crystal, symmetry, case, method, remark, result, expt.
4H-silicon carbide, P6_3mc, "(P_Si–V_Si) defect complex, one Si(h) and one Si(k) site, total magnetic moment 3 μB in charge state 0 and 2 μB in charge state -1, metastable configuration for charge -1", r2SCAN + one-dimensional multiphonon theory with HSE06 coupling, "the spin is unsure; other routes probably dominate; such values missed their lab check badly, and real capture can be far faster", "electron capture cross-section σ_n at 300 K via direct multiphonon emission, defect charge q = 0 before capture 7.2e-20 cm²; direct non-radiative multiphonon capture cross-section for holes at 300 K, defect initially in charge state -1 4e-20 cm²", -
m-hafnium oxide, -, "(Sr_Hf–V_O) defect complex, charge -2, on the O site with 3 Hf at 2.04 to 2.14 Å, atom: O with 2 Hf at 1.95 to 2.04 Å and 1 Sr at 2.28 Å, 2.3 Å from the defect", r2SCAN ΔSCF, such values missed their lab check, "O 1s binding energy shift with respect to the corresponding site in the pristine bulk -1.08 eV; O 1s XPS chemical shift vs. the mean of all oxygen sites in the defect-free crystal -1.33 eV; initial-state term of ΔE_B(O 1s) (defective minus perfect crystal, same site) -1.10 eV; ΔE_B(O 1s) due to final-state effects (vs. the same site in the pristine host) 0.02 eV", -
NbN, P-6m2, "Sn migration by the vacancy mechanism, on Nb's site, paired with a vacancy of Nb", PBEsol on r2SCAN geometries, not checked against measurements; activation energies built on it missed their lab check, "activation energy for migration within the (001) plane 3.24 eV; upper bound on the 3D migration barrier 3.42 eV; highest transition-state energy among the impurity hops, referenced to the ground-state impurity–vacancy complex 1.31 eV", -
indium antimonide-I, -, Cd_In, r2SCAN+rVV10 with HSE06 band edges + a hydrogenic model with r2SCAN's band mass, "an unsure finite-size correction; spin-orbit coupling matters here, and is left out; this method missed its lab check", E(-1/0) - E_VBM 0.02 eV; E_CBM - E(-1/0) 0.34 eV, "InSb (F-43m): defect level above the valence band 8.1 meV, or 0.0081 eV (single crystal, for Cd, shallow acceptor, ground state, zero-field intercept, magneto-optical photoconductivity); InSb (zincblende, F-43m): defect level above the valence band 9.86 meV (for Cd, acceptor)"
Si2N2O glass, -, "reaction Si-N + H2S → Si-SH + H-N of one molecule with one Si-N bond, cleavage of one typical 1.73 Å bond between the attacked Si (bonded to 1 O, 3 N) and N (bonded to 3 Si, at 108° and 111° to the cleaved bond)", r2SCAN+rVV10, "barely checked against measurements; a learned potential made the glass; probably about 0.2 eV too low, to judge by coupled cluster on molecules; the attacked bond doesn't fully break", transition state energy E_TS (referenced to the free gas and pristine glass) 4.69 eV; barrier height from the molecule's lowest-energy configuration adjacent to the bond 4.66 eV, -
the reaction SiBr3Cl* → SiBr3* + Cl* on Mo/Si-terminated tetragonal MoSi2(110), -, -, harmonic transition-state theory on rev-vdW-DF2, "this method missed its lab check on barriers; the barrier may be too low, as DFT didn't follow the whole path", "log10 of the forward rate coefficient in s⁻¹ at 200 °C 8.2; log10 of the forward rate coefficient in s⁻¹ at 300 °C 9.0; log10 of the forward rate coefficient in s⁻¹ at 400 °C 9.5; 300 °C reverse rate constant per site at unit coverages, log10(k/s⁻¹) 4.7; log10 of the reaction probability per gas-surface collision at 300 °C 0.0", -
INT1 on the aqueous pathway for OH⁻ scission of the Si–Si bond of the silicon model cluster SiH(SiH3)2–SiH3, -, "2 further explicit waters, etchant at 1 mol/L, associative path; at this point: adduct", B3LYP-D4/C-PCM, -, distance between the central Si and the leaving Si 2.341 Å; Si-O bond length (entering group) 1.847 Å; angle between the newly formed bond and the leaving-group bond 98 deg, -
"InAs:Hg (F-43m, N_Hg = 2.8×10²⁰ cm⁻³, 1.56% of In sites)", -, "non-SOC calculation, ordered array of charge-neutral dopants, undoped r2SCAN+rVV10 cell parameters", TASK on r2SCAN geometries, the same calculation in HSE06 missed its lab check, Moss–Burstein shift from rigid-band doping of the pure host to the same hole concentration 0.245 eV; conductivity effective mass of the undoped host with the same number of holes in the rigid-band model 0.451 m0; unscreened plasma energy E_p for an equal density of holes in the frozen band structure of the undoped crystal 0.922 eV, -
"XeF2 adsorbed on Si(111), with one Cl on each top Si atom", -, "coverage 0.87 per nm², reacted: split into Xe (unbound) and 2 × F (on Si), 2 Xe-F bonds opened", ωB97M-V//r2SCAN+rVV10, not checked against measurements; other products may be lower, reactive adsorption energy from the gas (negative if exothermic) -5.30 eV, -
wet-etch reaction in which liquid water breaks the Si-Si bond of silicon modeled as a SiF3-SiH(SiH3)2 cluster, -, "model with 3 extra explicit waters, reacting associatively in pure water", ωB97M-V/SMD//B3LYP-D4, this method missed its lab check, Gibbs energy of activation at 25 °C taken as the largest increase from the reactants or any preceding minimum 75.6 kJ mol⁻¹; log10 of the Eyring rate constant per bond (s⁻¹) in pure water at 25 °C -0.5, -
"(In, La)-codoped w-AlN with In on 8.33% and La on 8.33% of cation sites", -, "0 GPa, one Al40In4La4N48 quasirandom supercell, spatially uniform +P to −P switching through P6_3/mmc", LDA, the same calculation in r2SCAN+rVV10 missed its lab check; real films switch at far lower fields, "ideal coercive field from the steepest point of the switching energy profile, forward 30.7 MV/cm; intrinsic E_c from the steepest slope of the path (backward) 29.9 MV/cm", -
antipolar orthorhombic Pbca HfO2 with an yttrium cation fraction of 6.25% and a compensating oxygen-vacancy concentration of 1.56% of O sites, -, "ε_xx = ε_yy = -1% referred to the polar phase's (001) plane, this phase's own lowest-energy orientation, one SQS realization, Hf30Y2O63", LDA, not checked against measurements, shortest cell edge in the pseudocubic setting 4.943 Å; intermediate pseudocubic lattice constant 5.055 Å; pseudocubic long-axis length 5.142 Å, -
low quartz (silica), -, "(C_Si–Ge_Si) defect complex, spin state with total moment 1 μB for defect charge +1 and 0 μB for defect charge 0", HISS, such values missed their lab check, "relaxation energy in charge state 0, from the equilibrium geometry of charge state +1 3.13 eV", -
adsorbate-free Ni(111) surface, -, "ordered monolayer of the sulfonic acid C8H18O3S (R-SO3H → RSO3* + ½ H2, R = octyl), 4.81 molecules per square nanometre, with 1 in the computational cell", r2SCAN+rVV10 on rev-vdW-DF2 geometries, not checked against measurements, "average reaction energy per adsorbate (uncoated surface and gas as reference, negative = favourable) -2.08 eV; work function of the unfunctionalized surface 5.00 eV", -
Mg-doped rocksalt ZnS with 25% of the cation sites substituted, -, "cell and ions relaxed to zero stress, single Zn36Mg12S48 SQS cell", HSE06 on r2SCAN+rVV10 geometries, not checked against measurements, "VBM relative to wurtzite, aligned at the anions 0.26 eV; conduction-band offset relative to the wurtzite phase, aligned at the anions -1.94 eV", -
"oxygen vacancy in amorphous mixed In–Zn oxide, metal ratio In:Zn = 1:1", -, "162-atom supercell, sample 3", HSE06 + transition-state theory with r2SCAN prefactors, a learned potential made the glass; not checked against measurements; corrected for the glass's own relaxation, "diffusion activation energy of the defect (charge state +2, 100–400 °C) 1.04 eV; lg(D_0 / cm² s⁻¹), charge state +2, Arrhenius fit over 100–400 °C -2.6", -